[r2SCAN+rVV10] Fe₃Ge (space group Pm-3m, #221), beryllium-on-iron substitution (BeFe), sublattice concentration 1/24 (remark: doubtful): net spin moment of the cell = 61.15 μB
[r2SCAN+D3(BJ)-ATM] beta-Lu₂Si₂O₇, tantalum-on-lutetium substitution (TaLu), dopant: Ta, 12.5%: net spin moment of the cell = 2 μB, largest spin moment on one atom = 1.038 μB
[r²SCAN] SnFeAg₂Se₄ (space group Pmn2₁, #31), lead-on-tin substitution (PbSn), sublattice concentration 1/4: net spin moment of the cell = 0.003 μB, largest spin moment on one atom = 3.491 μB
[PBEsol] AgAlTe2 (space group I-42d), Re substituting for Ag, 1 in 8 (remark: doubtful: the moment doesn't fit the electron count, so bands are partly filled on this k-mesh): net spin moment of the cell = 0.815 μB, largest spin moment on one atom = 0.425 μB
[LDA] CaO (space group P6₃/mmc, #194), phosphorus-on-oxygen substitution (PO), sublattice concentration 1/16: net spin moment of the cell = 1 μB, largest spin moment on one atom = 0.741 μB
[r2SCAN+rVV10] rock-salt MgSe (space group Fm-3m), Mo substituting for Mg, 1 in 27 (remark: doubtful: the moment doesn't fit the electron count, so bands are partly filled on this k-mesh): net spin moment of the cell = 3.5 μB, largest spin moment on one atom = 2.839 μB
[PBEsol+U] M'-TaGdO₄, lanthanum-on-gadolinium substitution (LaGd), sublattice concentration 1/4: net spin moment of the cell = 21 μB, largest spin moment on one atom = 6.848 μB
[rMGGAC] MgH₄O₂At₂ (space group C2/m, #12), neutral astatine vacancy (VAt), 36-atom supercell: net spin moment of the cell = 1.006 μB, largest spin moment on one atom = 0.095 μB
[PBEsol] ZnNiGeO₄ (space group Cmcm, #63), fluorine-on-oxygen substitution (FO) (3-fold site), dopant: F, 4.17% (remark: not the ground state): net spin moment of the cell = 11.07 μB, largest spin moment on one atom = 1.528 μB
[PBEsol] K2Li3I5 (space group C2/m), Zn substituting for Li (4-fold site), 1 in 9: net spin moment of the cell = 1 μB, largest spin moment on one atom = 0.381 μB
[PBEsol] RuPt12Pd3 (space group P4/mmm), Co substituting for Pt (site 3 of 5), 1 in 24 (remark: doubtful): net spin moment of the cell = 3.645 μB
[r²SCAN] Ca2MnWO6 (space group P21/c), neutral W-on-Mn antisite, 40-atom cell (remark: not the ground state): net spin moment of the cell = 17 μB, largest spin moment on one atom = 4.256 μB
[r²SCAN] Ta2AlC MAX phase (space group P63/mmc), Fe substituting for Al, 1 in 8 (remark: doubtful): net spin moment of the cell = 3.578 μB
[OFR2] hcp Ni (space group P63/mmc): net spin moment of the cell = 23.51 μB, largest spin moment on one atom = 0.660 μB [experiment: Ni (fcc, Fm-3m): ordered moment = 0.6 μB (for Ni, 0 K, neutron diffraction)]
[r²SCAN] delafossite CuAlO2 (space group R-3m), Sc substituting for Cu, 1 in 16: net spin moment of the cell = 0.000 μB, largest spin moment on one atom = 0.000 μB
[r²SCAN] β-SnB4O7, zinc-for-boron substitution (site 1 of 2), 1 out of 16: net spin moment of the cell = 0.999 μB, largest spin moment on one atom = 0.391 μB
[PBEsol] Rb2K4SbBi (space group P-6m2), Ba substituting for Rb (next to 3 Bi and 6 K), 1 in 6 (remark: doubtful: the moment doesn't fit the electron count, so bands are partly filled on this k-mesh): net spin moment of the cell = 0.750 μB, largest spin moment on one atom = 0.033 μB
[PBEsol] CaLiN (space group P4₂/mmc, #131), neutral calcium vacancy (VCa), 24-atom supercell (remark: doubtful): net spin moment of the cell = 2 μB
[r²SCAN] SiO₂ (space group C2/m, #12), arsenic-on-silicon substitution (AsSi) (site 1 of 3), sublattice concentration 1/12: net spin moment of the cell = 1 μB, largest spin moment on one atom = 0.233 μB
[r²SCAN] triclinic WCuO₄, iron-on-copper substitution (FeCu), sublattice concentration 1/4 (remark: not the ground state; doubtful): net spin moment of the cell = 7 μB
[PBEsol+D3(BJ)+SOC] orpiment (As₂S₃), antimony-on-sulfur substitution (SbS) (site 1 of 3), sublattice concentration 1/24: net spin moment of the cell = 0.996 μB, largest spin moment on one atom = 0.259 μB, largest orbital moment on one atom, in size = 0.018 μB
[PBEsol] KFrCl₂ (space group R-3m, #166), neutral lithium interstitial defect (Liᵢ), 28-atom supercell (remark: doubtful: the moment doesn't fit the electron count, so bands are partly filled on this k-mesh): net spin moment of the cell = 0.750 μB, largest spin moment on one atom = 0.056 μB
[PBEsol] NbAs₂ (space group C2/m, #12), chromium-on-niobium substitution (CrNb), dopant: Cr, 16.7% (remark: doubtful): net spin moment of the cell = 0.259 μB, largest spin moment on one atom = 0.309 μB
[PBEsol+SOC] wurtzite MgTe, molybdenum-on-magnesium substitution (MoMg), sublattice concentration 1/24: net spin moment of the cell = 3.998 μB, largest spin moment on one atom = 2.901 μB, largest orbital moment on one atom, in size = 0.021 μB